Calculated properties

Formula, Case, Functional, Remark, Typical spacing between each rhodium atom and the closest other rhodium atom [Å], Characteristic distance from Rh to its nearest Ti neighbour [Å], Typical spacing between each titanium atom and the closest other titanium atom [Å]
amorphous Rh₃₅Ti₆₅ (a-Rh₃₅Ti₆₅), liquid-quenched, PBEsol, a learned potential made the glass, 2.78, 2.47, 2.73